Simulation summary

With r2SCAN+rVV10, we obtain for Ca2Ba2As2O in #139 (absolute temperature 600 K) a lattice thermal conductivity (a) of 2.2 W/(m K), a lattice thermal conductivity (b) of 2.2 W/(m K) and a lattice thermal conductivity (c) of 1.0 W/(m K).
Calculations on UNiO4 in #74 (absolute temperature 600 K) with r2SCAN+U yield a lattice thermal conductivity of 3.5 W/(m K), an isotopically pure lattice thermal conductivity of 3.5 W/(m K), a lattice thermal conductivity in 100 nm grains of 3.0 W/(m K), a lattice thermal diffusivity of 1.1 mm²/s, an isochoric heat capacity of 3.21 MJ/(m³ K) and a heat capacity weighted anharmonic linewidth percent of frequency of 7.1.
With r2SCAN+rVV10, we obtain for Fe2BaSe3 in #26 (absolute temperature 300 K) a lattice thermal conductivity of 0.58 W/(m K), an isotopically pure lattice thermal conductivity of 0.59 W/(m K), a lattice thermal conductivity in 100 nm grains of 0.53 W/(m K), a lattice thermal diffusivity of 0.36 mm²/s, an isochoric heat capacity of 1.59 MJ/(m³ K) and a heat capacity weighted anharmonic linewidth percent of frequency of 4.1.
With r2SCAN+U, we obtain for WCoSr2O6 in #14 (absolute temperature 300 K) a lattice thermal conductivity (a) of 3.5 W/(m K), a lattice thermal conductivity (b) of 3.3 W/(m K) and a lattice thermal conductivity (c) of 3.6 W/(m K).
Calculations on half-Heusler PtScSb in #216 (absolute temperature 300 K) with r2SCAN yield a lattice thermal conductivity of 12 W/(m K), an isotopically pure lattice thermal conductivity of 12 W/(m K), a lattice thermal conductivity in 100 nm grains of 6.3 W/(m K), a lattice thermal diffusivity of 6.6 mm²/s, an isochoric heat capacity of 1.84 MJ/(m³ K) and a heat capacity weighted anharmonic linewidth percent of frequency of 0.64.
Calculations on Li3GdB2O6 in #14 (absolute temperature 300 K) with r2SCAN yield a lattice thermal conductivity of 3.2 W/(m K), an isotopically pure lattice thermal conductivity of 3.2 W/(m K), a lattice thermal conductivity in 100 nm grains of 2.3 W/(m K), a lattice thermal diffusivity of 1.3 mm²/s, an isochoric heat capacity of 2.56 MJ/(m³ K) and a heat capacity weighted anharmonic linewidth percent of frequency of 2.4.
Calculations on BiSr4PO in #107 (absolute temperature 300 K) with r2SCAN+rVV10 yield a lattice thermal conductivity of 1.5 W/(m K), an isotopically pure lattice thermal conductivity of 1.5 W/(m K), a lattice thermal conductivity in 100 nm grains of 1.1 W/(m K), a lattice thermal diffusivity of 1.1 mm²/s, an isochoric heat capacity of 1.35 MJ/(m³ K) and a heat capacity weighted anharmonic linewidth percent of frequency of 4.4.
Calculations on inverse spinel Co2CuO4 in #74 (absolute temperature 300 K) with r2SCAN+U yield a lattice thermal conductivity of 42 W/(m K), an isotopically pure lattice thermal conductivity of 43 W/(m K), a lattice thermal conductivity in 100 nm grains of 17 W/(m K), a lattice thermal diffusivity of 14 mm²/s, an isochoric heat capacity of 3.11 MJ/(m³ K) and a heat capacity weighted anharmonic linewidth percent of frequency of 0.56.
Calculations on Y4O4S3 in Amm2 (at 600 K) with r2SCAN yield a lattice thermal conductivity (a) of 4.0 W/(m K), a lattice thermal conductivity (b) of 4.8 W/(m K) and a lattice thermal conductivity (c) of 1.9 W/(m K).
Calculations on SnMnS3 in #62 (absolute temperature 300 K) with r2SCAN+rVV10 (remark: metallic, and in good metals electrons carry most of the heat; the lattice part leaves out scattering by electrons, so may be too high) yield a lattice thermal conductivity (a) of 0.88 W/(m K), a lattice thermal conductivity (b) of 4.1 W/(m K) and a lattice thermal conductivity (c) of 0.58 W/(m K).
Calculations on Ga2Sr2S5 in #61 (absolute temperature 300 K) with r2SCAN yield a lattice thermal conductivity of 1.5 W/(m K), an isotopically pure lattice thermal conductivity of 1.6 W/(m K), a lattice thermal conductivity in 100 nm grains of 1.1 W/(m K), a lattice thermal diffusivity of 0.96 mm²/s, an isochoric heat capacity of 1.60 MJ/(m³ K) and a heat capacity weighted anharmonic linewidth percent of frequency of 2.2.
With r2SCAN+U, we obtain for GaFeCa2O5 in #62 (absolute temperature 300 K) a lattice thermal conductivity (a) of 3.2 W/(m K), a lattice thermal conductivity (b) of 3.6 W/(m K) and a lattice thermal conductivity (c) of 3.5 W/(m K).
With r2SCAN, we obtain for ZnSeO3 in #61 (absolute temperature 600 K) a lattice thermal conductivity of 1.4 W/(m K), an isotopically pure lattice thermal conductivity of 1.5 W/(m K), a lattice thermal conductivity in 100 nm grains of 1.3 W/(m K), a lattice thermal diffusivity of 0.51 mm²/s, an isochoric heat capacity of 2.83 MJ/(m³ K) and a heat capacity weighted anharmonic linewidth percent of frequency of 7.0.
With r2SCAN+U+rVV10, we obtain for CdI2-type VI2 (absolute temperature 300 K) a lattice thermal conductivity of 7.9 W/(m K), an isotopically pure lattice thermal conductivity of 7.9 W/(m K), a lattice thermal conductivity in 100 nm grains of 5.3 W/(m K), a lattice thermal diffusivity of 6.5 mm²/s, an isochoric heat capacity of 1.23 MJ/(m³ K) and a heat capacity weighted anharmonic linewidth percent of frequency of 0.90.
With r2SCAN, we obtain for Sr3InB3O9 in #148 (absolute temperature 600 K) a lattice thermal conductivity of 1.2 W/(m K), an isotopically pure lattice thermal conductivity of 1.2 W/(m K), a lattice thermal conductivity in 100 nm grains of 1.1 W/(m K), a lattice thermal diffusivity of 0.40 mm²/s, an isochoric heat capacity of 2.91 MJ/(m³ K) and a heat capacity weighted anharmonic linewidth percent of frequency of 6.9.
Calculations on AuAsS in #29 (absolute temperature 600 K) with r2SCAN+rVV10 yield a lattice thermal conductivity (a) of 0.89 W/(m K), a lattice thermal conductivity (b) of 9.0 W/(m K) and a lattice thermal conductivity (c) of 7.4 W/(m K).
Calculations on AgMnLa2As2O2 in #115 (absolute temperature 300 K) with r2SCAN (remark: metallic, and in good metals electrons carry most of the heat; the lattice part leaves out scattering by electrons, so may be too high) yield a lattice thermal conductivity of 3.2 W/(m K), an isotopically pure lattice thermal conductivity of 3.2 W/(m K), a lattice thermal conductivity in 100 nm grains of 2.4 W/(m K), a lattice thermal diffusivity of 1.6 mm²/s, an isochoric heat capacity of 1.94 MJ/(m³ K) and a heat capacity weighted anharmonic linewidth percent of frequency of 3.1.
Calculations on V2ZnCuO7 in #5 (absolute temperature 300 K) with r2SCAN yield a lattice thermal conductivity of 1.7 W/(m K), an isotopically pure lattice thermal conductivity of 1.7 W/(m K), a lattice thermal conductivity in 100 nm grains of 1.5 W/(m K), a lattice thermal diffusivity of 0.75 mm²/s, an isochoric heat capacity of 2.33 MJ/(m³ K) and a heat capacity weighted anharmonic linewidth percent of frequency of 4.2.
Calculations on Sr2CaTe3 in P-3m1 (at 300 K) with r2SCAN+rVV10 yield a lattice thermal conductivity (a) of 6.4 W/(m K), a lattice thermal conductivity (b) of 6.4 W/(m K) and a lattice thermal conductivity (c) of 6.7 W/(m K).
With r2SCAN, we obtain for Al2Ca3N4 in #52 (absolute temperature 300 K) a lattice thermal conductivity (a) of 4.1 W/(m K), a lattice thermal conductivity (b) of 5.2 W/(m K) and a lattice thermal conductivity (c) of 3.5 W/(m K).
With r2SCAN+rVV10, we obtain for In2CdSe4 in #111 (absolute temperature 300 K) a lattice thermal conductivity of 4.3 W/(m K), an isotopically pure lattice thermal conductivity of 4.4 W/(m K), a lattice thermal conductivity in 100 nm grains of 2.7 W/(m K), a lattice thermal diffusivity of 3.1 mm²/s, an isochoric heat capacity of 1.39 MJ/(m³ K) and a heat capacity weighted anharmonic linewidth percent of frequency of 1.1.
Calculations on Tl2HfSe3 in P21/m (at 300 K) with r2SCAN+rVV10 yield a lattice thermal conductivity (a) of 0.52 W/(m K), a lattice thermal conductivity (b) of 1.1 W/(m K) and a lattice thermal conductivity (c) of 0.45 W/(m K).
Calculations on TaO2 in #88 (absolute temperature 600 K) with r2SCAN yield a lattice thermal conductivity (a) of 3.1 W/(m K), a lattice thermal conductivity (b) of 3.1 W/(m K) and a lattice thermal conductivity (c) of 3.6 W/(m K).
With r2SCAN, we obtain for Ce3CuGeS7 in P63 (at 300 K) a lattice thermal conductivity (a) of 2.0 W/(m K), a lattice thermal conductivity (b) of 2.0 W/(m K) and a lattice thermal conductivity (c) of 2.7 W/(m K).
With r2SCAN+rVV10, we obtain for Sr2Ca2Bi2O in I4/mmm (at 300 K) a lattice thermal conductivity of 3.1 W/(m K), an isotopically pure lattice thermal conductivity of 3.1 W/(m K), a lattice thermal conductivity in 100 nm grains of 2.1 W/(m K), a lattice thermal diffusivity of 2.3 mm²/s, an isochoric heat capacity of 1.39 MJ/(m³ K) and a heat capacity weighted anharmonic linewidth percent of frequency of 3.4.
With r2SCAN+rVV10, we obtain for SnCdSbAs in #9 (absolute temperature 300 K) a lattice thermal conductivity (a) of 5.0 W/(m K), a lattice thermal conductivity (b) of 4.6 W/(m K) and a lattice thermal conductivity (c) of 5.1 W/(m K).
With r2SCAN, we obtain for Al4CdAs4S in #160 (absolute temperature 600 K) a lattice thermal conductivity of 8.5 W/(m K), an isotopically pure lattice thermal conductivity of 8.5 W/(m K), a lattice thermal conductivity in 100 nm grains of 5.3 W/(m K), a lattice thermal diffusivity of 4.9 mm²/s, an isochoric heat capacity of 1.73 MJ/(m³ K) and a heat capacity weighted anharmonic linewidth percent of frequency of 1.4.
With r2SCAN+rVV10, we obtain for Ba2MnSe3 in Pnma (at 600 K) a lattice thermal conductivity of 0.98 W/(m K), an isotopically pure lattice thermal conductivity of 0.99 W/(m K), a lattice thermal conductivity in 100 nm grains of 0.85 W/(m K), a lattice thermal diffusivity of 0.72 mm²/s, an isochoric heat capacity of 1.37 MJ/(m³ K) and a heat capacity weighted anharmonic linewidth percent of frequency of 3.1.
Calculations on YCuZnP2 in P3m1 (at 300 K) with r2SCAN yield a lattice thermal conductivity of 5.8 W/(m K), an isotopically pure lattice thermal conductivity of 5.9 W/(m K), a lattice thermal conductivity in 100 nm grains of 3.9 W/(m K), a lattice thermal diffusivity of 2.7 mm²/s, an isochoric heat capacity of 2.15 MJ/(m³ K) and a heat capacity weighted anharmonic linewidth percent of frequency of 1.6.
With r2SCAN, we obtain for ZnCr2Se2S2 in F-43m (at 600 K) a lattice thermal conductivity of 6.3 W/(m K), an isotopically pure lattice thermal conductivity of 6.4 W/(m K), a lattice thermal conductivity in 100 nm grains of 3.2 W/(m K), a lattice thermal diffusivity of 3.0 mm²/s, an isochoric heat capacity of 2.10 MJ/(m³ K) and a heat capacity weighted anharmonic linewidth percent of frequency of 1.7.
With r2SCAN, we obtain for CaLi2SiO4 in #121 (absolute temperature 300 K) a lattice thermal conductivity (a) of 8.9 W/(m K), a lattice thermal conductivity (b) of 8.9 W/(m K) and a lattice thermal conductivity (c) of 5.9 W/(m K).
Calculations on YHSe in #187 (absolute temperature 600 K) with r2SCAN yield a lattice thermal conductivity of 12 W/(m K), an isotopically pure lattice thermal conductivity of 13 W/(m K), a lattice thermal conductivity in 100 nm grains of 8.8 W/(m K), a lattice thermal diffusivity of 5.4 mm²/s, an isochoric heat capacity of 2.16 MJ/(m³ K) and a heat capacity weighted anharmonic linewidth percent of frequency of 1.0.